formula  symmetry  system  functional  remark  result
SiH$_{3}$N(CH$_{3}$)$_{2}$ on Si-terminated NiSi$_{2}$(111) with 3.5 preadsorbed N(CH$_{3}$)$_{2}$ per nm²  -  cell cross-section 1.15 nm^2  rev-vdW-DF2  -  length of the C–N bond in the adsorbed state 1.46 Å; length of the N–Si bond in the adsorbed state 1.73 Å; maximum Si–H bond distance in the adsorbate 1.50 Å
wurtzite Al$_{0.67}$Sc$_{0.33}$N(0001) capacitor with short-circuited Mo(110) electrodes  -  8 cation planes thick, ordered alloy with zigzag chains of the rarer cation, bcc Mo strained to fit the film, abrupt single-domain model, with Al in place of the metal of the electrode's first plane at its top interface, polarized away from the top interface, at the interface that the polarization points toward  r²SCAN+rVV10  not checked against measurements; an electrode reconstructed  interfacial separation (outermost film cations to first electrode plane) 2.58 Å; buckling of the first electrode layer 0.44 Å; Q$_{Bader}$/A of the electrode's nearer half -3.23 e/nm²; average Bader charge of the film's outermost N atoms -2.21 e; signed distance from the film's outermost cation plane to its outermost nitrogen atom (outward positive) -0.30 Å
molybdenite (molybdenum(IV) sulfide)  P6$_{3}$/mmc, #194  fluorine-for-sulfur substitution ($\mathrm{F_{S}}$), net spin moment: 0 μB for charge +1, 1 μB for charge 0  HISS  the carrier changes its orbital on the way; such barriers missed their lab check, and real ones can be far lower  non-radiative electron-capture barrier by Marcus theory, starting from charge state +1 0.17 eV; classical hole-capture energy barrier from the crossing of the configuration-coordinate curves, initial charge 0 0.00 eV; Marcus barrier height for hole trapping at the defect with charge 0 0.01 eV
a-In$_{2}$O$_{3}$  -  O atom (bonded to 4 In; 3.71 Å from the defect) at interstitial H (charge -1; as a hydroxyl; nearest metals In at 2.6 Å, In at 2.7 Å, In at 2.7 Å, In at 2.9 Å and In at 2.9 Å)  LAK on r²SCAN geometries  such values missed their lab check; a learned potential made the glass; metals trap two of the electrons, and in HSE06 such forms are almost never as stable as charge +1; includes a lasting rearrangement of the glass  electric quadrupole coupling constant C_Q of the O-17 nucleus -1.31 MHz
Si dangling-bond defect with O_3 back-bonding near the interface of nitrided SiO$_{2}$ on Si$_{0.75}$Ge$_{0.25}$(110) under strain to Si  -  6.1 Å into the amorphous SiO2 from interface 1, total charge 0, reaction: Si• + HF → Si-F + H  r²SCAN+rVV10  one path at one site in one model; not checked against measurements  reaction energy from isolated reactants to isolated products -1.10 eV
reaction Ru(CH3)Cp(CO)2* → Ru(CH2)Cp(CO)2* + H* on Ru(0001) precovered with 7.5 CO per nm²  -  cell cross-section 1.59 nm^2  r²SCAN+rVV10//rev-vdW-DF2  the same calculation in rev-vdW-DF2 missed its lab check on clean surfaces' barriers  activation energy from the adsorbed reactant 0.37 eV; saddle-point energy with respect to the gaseous reactant -2.60 eV; difference in gas-referenced transition-state energy between the covered and clean surfaces (covered − clean) 0.48 eV
zinc blende Si$_{0.5}$Ge$_{0.5}$  -  vacancy–vacancy defect pair ($\mathrm{V_{Ge}}$–$\mathrm{V_{Ge}}$), ordered-alloy cell, N↑ − N↓ equivalent to 0 μB with defect charge 0 and 1 μB with defect charge -1  DD-r²SCAN  the same atoms are lower as another defect; the spin is unsure; may be a broken-symmetry spin state  transition level ε(0/1-) measured from the VBM 0.40 eV; transition level ε(0/1-) measured down from the CBM 0.69 eV
one additional B atom incorporated in an amorphous TiSi matrix  -  in one cell, at the highest saddle of the easiest endless path, with nearby atoms Si 1.96, Ti 2.06, Ti 2.21, Ti 2.28, Ti 2.33 Å away  r²SCAN  a learned potential made the glass  Bader charge on B -1.76 e; approximate partial volume of B 9.7 Å^3; greatest distance moved by a host atom (one of the silicon atoms) 0.64 Å
one Pt atom on free-standing single-layer trigonal-prismatic (1H) MoS$_{2}$ with one top-face S vacancy, at 4% biaxial tensile strain  -  as adsorbed, bottom-side approach  r²SCAN+rVV10  -  Bader charge of Pt 0.09 e; Hirshfeld-partitioned spin magnetization on Pt 0.00 μ_B; net magnetic moment (spin) 0.0 μ_B; minimum Pt–S distance 2.27 Å; minimum Pt–Mo distance 2.62 Å
bare (0001)-oriented α-Al$_{2}$O$_{3}$ substrate  -  ordered monolayer of the phosphonic acid C7H9O3P (R-PO(OH)2 → RPO3H* + H*, R = benzyl, H* on a surface anion)  BEEF-vdW on rev-vdW-DF2 geometries  this kind of calculation missed its lab check; at one density or more, protons moved, so the layer isn't quite the equation's product; at one density or more, the molecules pull a cation off the surface, and may etch it; at one density or more, includes a rearrangement of the surface  surface coverage that minimizes the energy per molecule (out of 2.56, 3.41 and 5.11) 2.56 molecules/nm²
one Rh adatom on Si(111):Cl (one Cl on each surface Si)  -  -  r²SCAN+rVV10  this method missed its lab check on barriers; the adatom is metastable, as it's lower once it enters or rearranges the surface; it may sink or react before it hops; it lies within the top layers, so is no ordinary adatom; the saddle lies beneath the surface; may depend on the cell and k-mesh  lowest-barrier direction's hop activation energy 0.213 eV
2H-MoS2 (P63/mmc) with Si on 2.08% of the S sites (7.7×10²⁰ cm⁻³)  -  bulk layered crystal, periodic array of neutral dopants, at the undoped r2SCAN+rVV10 lattice, no spin-orbit coupling  LAK on r²SCAN+rVV10 geometries  not checked against measurements; one dopant per cell can't show mixed charge states  number of itinerant carriers in the host bands per dopant 0.00
dissociation of adsorbed AlCl3 into adsorbed AlCl2 and adsorbed Cl on the Al-terminated (110) surface of Al3Ta precovered with 8.6 Cl per nm²  -  1.4 nm² surface supercell  optB88-vdW//rev-vdW-DF2  the same calculation in rev-vdW-DF2 missed its lab check on clean surfaces' barriers; the surface itself rearranges; the layer rearranges into a higher form than its reference, and a lower one may exist; an adsorbed state may be short-lived; the layer has a lower arrangement that the search missed; the barrier may be far too high, as the path may not begin at the reactant's lowest pose; may include a further rebuilding of the surface; no saddle, and the path may rise further  barrier along the proposed path, relative to the adsorbed reactant 1.44 eV
In-Ga-O in the amorphous phase (In:Ga at. ratio 1:2)  -  O atom (neighbours Ga at 1.77 Å (which has 4 O), In at 2.13 Å (4 O), In at 2.14 Å (6 O); 2.95 Å from the defect) at an O vacancy (charge 0; the missing O was bonded to 3 Ga; nearest metals Ga at 1.5 Å, In at 2.2 Å, Ga at 2.8 Å, Ga at 2.9 Å and Ga at 3.4 Å), 1 eV smearing, energy calibration from the experimental ZnO peak position  r²SCAN with a full core hole  such values missed their lab check; a learned potential made the glass  leading-edge position of the O K-edge XAS at σ$_{abs}$ = 0.25 Mb 531.94 eV; centre of gravity of the oxygen K-edge X-ray absorption spectrum over 528–548 eV 538.70 eV; position of the 1st of 2 absorption peaks at the O K edge 533.8 eV; hν at the 2nd of 2 O K-edge absorption maxima 537.9 eV
Nb(iPr)F$_{4}$ + e⁻ → NbF$_{4}$⁻ + (CH3)2CH• (gas phase)  -  -  PBE0-D3(BJ)//ωB97X-D3(BJ)  not checked against measurements  thermodynamic threshold (T = 0 K) 0.65 eV
unmodified iridium (111)  -  ordered monolayer of the phosphonic acid C10H6F17O3P (R-PO(OH)2 → RPO3H* + ½ H2, R = 1H,1H,2H,2H-perfluorodecyl), Γ = 2.24 molecules nm⁻², 1/cell  rev-vdW-DF2  this kind of calculation missed its lab check; such changes were mostly too negative  work function shift relative to the uncoated surface -0.91 eV
pentatitanium trisilicide  P6$_{3}$/mcm, #193  vanadium-for-titanium substitution, energetically preferred site among the inequivalent ones  r²SCAN  -  local magnetic moment on V 0 μ_B; trace of the relaxation volume tensor -4.4 Å^3; minimum V-Ti distance 2.52 Å; minimum V-Si distance 2.58 Å
wolfram  Im$\bar{3}$m, #229  ordered Ca-for-W substitution (1 per 16 W sites), neutral W$_{15}$Ca supercell, space group Pm-3m, uniaxial tension along [100], transverse stresses relaxed  r²SCAN  not checked against measurements; earlier instabilities weren't tested  ideal tensile strength (first maximum of the true stress) 27.7 GPa; engineering tensile strain at peak stress 15 %; change in ideal tensile strength relative to the pure host -14.4 %
In-Zn-O in the amorphous phase (In:Zn at. ratio 1:3)  -  O atom (neighbours Zn at 1.96 Å (which has 4 O), Zn at 2.01 Å (4 O), Zn at 2.12 Å (5 O), In at 2.13 Å (5 O)), quenched, defect-free, sample ID 7, 1 eV broadening applied, energy calibrant: measured ZnO peak  r²SCAN with a full core hole  not checked against measurements; a learned potential made the glass  height of the only peak in the O K-edge absorption cross-section 1.17 Mb
vacant Ga site holding 3 added H near the interface between amorphous SiO$_{2}$ and the amorphous InGaZnO$_{4}$ beneath it  -  within non-crystalline InGaZnO$_{4}$, 2.6 Å from interface no. 1  HISS  one site in one model; includes a wider rearrangement of the stack; not checked against measurements  total binding energy with respect to 3 isolated H atoms (positive = stable), with the charge state held at +1 13.04 eV; total binding energy with respect to 3 isolated H atoms (positive = stable), with the charge state held at 0 14.94 eV; total binding energy with respect to 3 isolated H atoms (positive = stable), Fermi level at the middle of the a-InGaZnO$_{4}$ band gap 14.21 eV; binding energy against dissociation into 3 free H atoms (positive = bound), at E$_{F}$ = E$_{C}$ of amorphous InGaZnO$_{4}$ 9.65 eV
regular Hf–O bond near the a-HfO$_{2}$/a-SiO$_{2}$ interface (model 2)  -  0.9 Å into the amorphous HfO2 from interface 1, total charge 0, reaction: among the atoms of Hf-O + H2, a step that breaks Hf-O and H-H and forms Hf-O, Hf-H, Hf-O and O-H  RPBE  one path at one site in one model; may include a change elsewhere in the stack; the end differs between HSE06 and r2SCAN; not checked against measurements  energy change of the reaction (products minus reactants) 0.54 eV
Ga-Zn-O in the amorphous phase (Ga:Zn at. ratio 1:5)  -  Zn atom (bonded to 4 O; 2.33 Å from the defect) at interstitial H (charge -1; as a hydroxyl; nearest metals Zn at 2.2 Å, Zn at 2.3 Å, Zn at 2.3 Å, Zn at 2.4 Å and Zn at 2.5 Å)  LAK on r²SCAN geometries  such values missed their lab check; a learned potential made the glass; it may ionize in a larger cell; metals trap two of the electrons, and in HSE06 such forms are almost never as stable as charge +1  ⁶⁷Zn quadrupolar coupling constant C_Q 37.7 MHz
α-In$_{2}$Se$_{3}$-type AlInTe$_{3}$ QL, atomic order Te-Al-Te-In-Te (bottom first)  -  polar form with its fourfold metal at the bottom, uniform polarization reversal at fixed lattice, starting from fourfold metal below and sixfold above, s = path length over all atoms  r²SCAN+rVV10  not checked against measurements  ΔV at s = 2.99 Å (vacuum above minus vacuum below) 0.08 V; ΔV at s = 3.5 Å (vacuum above minus vacuum below) 0.28 V; ΔV at s = 3.89 Å (vacuum above minus vacuum below) 0.42 V; ΔV at s = 4.42 Å (vacuum above minus vacuum below) 0.65 V; ΔV at s = 4.65 Å (vacuum above minus vacuum below) 0.90 V; ΔV at s = 4.9 Å (vacuum above minus vacuum below) 1.11 V
polar orthorhombic (Pca21) HfO2 with Sc on 12.5% of the cation sites and compensating vacancies on 3.12% of the O sites  -  (111) film at +2% biaxial strain, one quasi-random Hf28Sc4O62 cell, lowest unconstrained path found for polarization reversal in 32 formula units  r²SCAN  not checked against measurements; the path passes a structure below both polar states  transition-state energy for polarization switching, relative to the initial polar state 6.0 meV per formula unit